At the PET-MAD-S 1.6 (machine-learned potential) level, In$_{7}$Te$_{10}$ in R32, No. 155 (biaxially strained by +2.4% in the (11-20) plane, cell otherwise fixed) shows an E(ε) − E(0) of 5.194 meV atom⁻¹ and a half-trace of the in-plane stress tensor (compression negative) of 0.845 GPa.